First-principles data

| crystal | case | theory | remark | shortest nonbonded distance from adsorbate Mo to surface H [Å] | largest change in Mo-C bond length on adsorption [Å] |
|---|---|---|---|---|---|
| Mo(C6H6)2 adsorption complex on Si0.5Ge0.5(100)-(2x1) at an hydrogen coverage of one atom per dimer atom | coverage 0.82 per nm², intact | r2SCAN+rVV10 | the gap nearly closes, so it's sensitive to the cell and method; one random arrangement of the alloy | 3.39 | 0.013 |